Computed values

initially bare TiN(100), then modified (N replaced by 2 O: 8.4 per nm²), recoil ejection of TiO from the surface, kick along the outward normal to the group TiO as a whole with ligands that it shared with its neighbours, which has 3 Ti-O and 1 O-Ti bonds to the surface and whose Ti lies 0.61 Å below the highest atom, 0.71 nm² cell at 0 K, one trajectory after a recoil of 13.89 eV | r2SCAN molecular dynamics | maximum attractive force on the departing TiO: 4.97 eV/Å | Δz of TiO at F_max: 0.440 Å | polar ejection angle θ of TiO at the moment of escape: 18 deg | E_trans,∥(TiO) on clearing the surface: 0.03 eV | rotation-vibration kinetic energy of the TiO fragment as it breaks free of the surface: 0.14 eV | kinetic energy Ek of the slab as the TiO comes free of the surface: 1.73 eV